compound & space group & case & functional & lattice thermal conductivity along the a axis [W m-1 K-1] & κ_lat (b axis) [W m-1 K-1] & κph ∥ c [W m-1 K-1] \\
\hline
TaAgCaS4 & Cmcm, #63 & at 300 K & r²SCAN+rVV10 & 0.79 & 0.72 & 1.4 \\
MoTaMnO6 & P4_2nm, #102 & at 600 K & r²SCAN+U & 2.8 & 2.8 & 2.1 \\
MnO2 (manganese dioxide) & P4_2/m, #84 & at 600 K & r²SCAN+U & 9.6 & 9.6 & 37 \\
Bi2CaTe4 & R-3m, #166 & at 300 K & r²SCAN+rVV10 & 2.8 & 2.8 & 0.84 \\